r²SCAN+rVV10 run on substrate-free film of 4 cation layers cut parallel to (0001) from a wurtzite-type AlN crystal (P63mc), 2×2 cell, with 1 × (N³⁻ added on the positive face and N³⁻ taken off on the negative face) per 33 Å² cell (remark: not checked against measurements) finished: average metal–nitrogen bond distance for N bonded to 3 cations at the positively poled surface = 1.91 Å, mean QTAIM charge of N with 3 nearest-neighbour cations at the polarisation's positive face = -2.11 e, average metal–nitrogen bond distance for N bonded to 4 cations at the positively poled surface = 1.91 Å, mean QTAIM charge of N with 4 nearest-neighbour cations at the polarisation's positive face = -2.40 e
r²SCAN+rVV10 run on a free-standing (100) film of 8 cation layers cut from anatase (I41/amd) TiO2, 2×1 cell, with 4 × (O replaced by NH) on each face per 72 Å² cell (remark: not checked against measurements) finished: mean bond length of N bound to 3 cations (inside the film) = 1.89 Å, mean Bader charge of N bound to 3 cations (inside the film) = -1.34 e
r²SCAN+rVV10 run on substrate-free film of 10 cation layers cut parallel to (0001) from a wurtzite-type GaN crystal (P63mc), 2×2 in-plane cell, positive termination decorated with F⁻ and negative termination with H⁺, 3 of each per 35 Å² (remark: not checked against measurements) finished: mean cation–N bond length for 3-coordinate N on the negatively polarized surface = 1.88 Å, average Bader charge of 3-fold cation-coordinated nitrogen at the negatively polarized surface = -1.60 e, mean metal–NH distance for NH bonded to 3 metal atoms at the negative polar face = 1.96 Å, mean Bader charge of μ_3-NH on the face at the negative end of the polarization = -1.10 e
r²SCAN+rVV10 run on slab model of the tetragonal ZrO2 (112) surface (P42/nmc, free-standing, 8 cation layers), 3.6 × 3.6 × 5.2 Å cell setting, each surface with 1 × (2 N in place of 3 O) per 37 Å² cell (remark: not checked against measurements; it may have no barrier to the lower form; only metastable) finished: average bond length of 3-fold coordinated N at the surface with the higher vacuum level = 2.14 Å, average Bader charge of 3-fold cation-coordinated nitrogen at the higher-vacuum-level surface = -1.75 e, average bond length of 3-fold coordinated O at the surface with the higher vacuum level = 2.12 Å, average Bader charge of 3-fold cation-coordinated oxygen at the higher-vacuum-level surface = -1.32 e, average bond length of 4-fold coordinated O at the surface with the higher vacuum level = 2.25 Å, average Bader charge of 4-fold cation-coordinated oxygen at the higher-vacuum-level surface = -1.36 e
r²SCAN+rVV10 run on a free-standing (111) film of 5 cation layers cut from non-polar orthorhombic (Pbcn) HfO2, indexed on a 4.9 × 5.7 × 5.2 Å cell, with 2 × (O replaced by NH) on each face per 48 Å² cell (remark: not checked against measurements; it may have no barrier to the lower form; sensitive to the arrangement of H; only metastable) finished: average bond length of 3-fold coordinated N at the surface with the higher vacuum level = 2.08 Å, average Bader charge of 3-fold cation-coordinated nitrogen at the higher-vacuum-level surface = -1.71 e, mean bond length of NH2 with 2 nearest-neighbour cations at the face of higher vacuum energy = 2.25 Å, ⟨q_Bader⟩ for NH2 coordinated by 2 cations on the higher-E_vac surface = -0.62 e, average bond length of 2-fold coordinated O at the surface with the higher vacuum level = 1.99 Å, average Bader charge of 2-fold cation-coordinated oxygen at the higher-vacuum-level surface = -1.28 e